First-principles data

| Crystal | Space group | System | Method | Remark | Unit-cell edge length a [Å] | Mean nearest-neighbour distance [Å] | Average distance from the Pb site to its 4 nearest neighbors [Å] |
|---|---|---|---|---|---|---|---|
| cubic PbF4 | I-43m, cubic | 2 GPa | r2SCAN+D3(BJ) | doubtful | 5.073 | 2.060 | 2.060 |